DFT results

Crystal  Space group  Case  Functional  Result  measured
ScNb2Pd  Pmma  -  r²SCAN  theoretical density 7.80 g/cm³; cohesive energy 5.66 eV per atom; DOS at the Fermi level 0.915 per eV per atom  -
AlTaO4  #60  -  r²SCAN  theoretical density 7.52 g/cm³; E_compound − E_competing phases -27 meV atom⁻¹; cohesive energy 7.03 eV per atom  density 7.47 g/cm³ (alumotantite)
CaCdSnGeTe4  Pmmm  -  r2SCAN+rVV10  theoretical density 6.01 g/cm³; E_compound − E_competing phases 76 meV atom⁻¹; cohesive energy 3.26 eV per atom; DOS at the Fermi level 0.08 per eV per atom  -
NiP2Se7  #2  -  r2SCAN+rVV10  theoretical density 4.50 g/cm³; E_compound − E_competing phases 57 meV atom⁻¹; cohesive energy 3.19 eV per atom  -
TlAgHgTe2  Pnma  -  r2SCAN+rVV10  theoretical density 8.60 g/cm³; E_compound − E_competing phases 12 meV atom⁻¹; cohesive energy 2.46 eV per atom  -
CuHfVO5  #12  -  r²SCAN  theoretical density 5.57 g/cm³; E_compound − E_competing phases 69 meV atom⁻¹; cohesive energy 6.20 eV per atom  -
LiBaSr2Sc2GaAs2O5  #119  -  r²SCAN  theoretical density 5.02 g/cm³; E_compound − E_competing phases -13 meV atom⁻¹; cohesive energy 5.35 eV per atom  -
TiNi2As2  #164  -  r2SCAN+rVV10  theoretical density 7.08 g/cm³; cohesive energy 4.72 eV per atom; DOS at the Fermi level 0.858 per eV per atom  -
Li3Ta4S8  #164  -  r2SCAN+rVV10  theoretical density 6.81 g/cm³; cohesive energy 5.61 eV per atom; DOS at the Fermi level 0.174 per eV per atom  -
YTi2O5  Cc  -  r2SCAN+U  theoretical density 4.55 g/cm³; E_compound − E_competing phases 96 meV atom⁻¹  -
Sr2FeCo2NiP4  P-4m2  -  r²SCAN  theoretical density 5.25 g/cm³; E_compound − E_competing phases -8 meV atom⁻¹; cohesive energy 4.44 eV per atom; DOS at the Fermi level 0.39 per eV per atom  -
Ca2Ga(CN2)2N  #143  -  r²SCAN  theoretical density 2.90 g/cm³; E_compound − E_competing phases 145 meV atom⁻¹; cohesive energy 5.42 eV per atom  -
Lu2MoO5  #12  -  r²SCAN  theoretical density 8.63 g/cm³; E_compound − E_competing phases 32 meV atom⁻¹; cohesive energy 6.76 eV per atom  -
SrHfPtAu2  Pnma  -  r²SCAN  theoretical density 12.24 g/cm³; E_compound − E_competing phases 195 meV atom⁻¹; cohesive energy 4.91 eV per atom; DOS at the Fermi level 0.46 per eV per atom  -
W2NiCu  #1  -  r²SCAN  theoretical density 15.14 g/cm³; E_compound − E_competing phases 57 meV atom⁻¹; cohesive energy 6.09 eV per atom; DOS at the Fermi level 0.57 per eV per atom  -
SrCu2Sn2Bi4  #10  -  r²SCAN  theoretical density 8.46 g/cm³; E_compound − E_competing phases 45 meV atom⁻¹; cohesive energy 2.99 eV per atom; DOS at the Fermi level 0.26 per eV per atom  -
SrLa2NiTe5  #8  -  r²SCAN  theoretical density 5.90 g/cm³; E_compound − E_competing phases 107 meV atom⁻¹; cohesive energy 4.29 eV per atom  -
Au7Sn2C  #64  -  r²SCAN  theoretical density 13.98 g/cm³; E_compound − E_competing phases 88 meV atom⁻¹; cohesive energy 3.77 eV per atom; DOS at the Fermi level 0.27 per eV per atom  -
LiGeSe  #164  -  PBEsol  theoretical density 3.95 g/cm³; E_compound − E_competing phases 67 meV atom⁻¹; DOS at the Fermi level 0.04 per eV per atom  -
FeOF  #194  -  r2SCAN+U  theoretical density 4.08 g/cm³; E_compound − E_competing phases 94 meV atom⁻¹  FeOF (rutile, P42/mnm): density 4.58 g/cm³ (X-ray density, X-ray cell)
Ta2CoZn  #12  no spin  r²SCAN  theoretical density 13.87 g/cm³; cohesive energy 5.60 eV per atom; DOS at the Fermi level 0.91 per eV per atom  -
Rh2SiSe5  #12  -  r2SCAN+rVV10  theoretical density 6.19 g/cm³; E_compound − E_competing phases -28 meV atom⁻¹; cohesive energy 4.31 eV per atom  -
Os3IrB4  #187  no spin  r²SCAN  theoretical density 16.09 g/cm³; cohesive energy 7.27 eV per atom; DOS at the Fermi level 0.25 per eV per atom  -
SiAs2Se7  #186  -  r2SCAN+rVV10  theoretical density 4.60 g/cm³; E_compound − E_competing phases 266 meV atom⁻¹; cohesive energy 2.94 eV per atom; DOS at the Fermi level 0.41 per eV per atom  -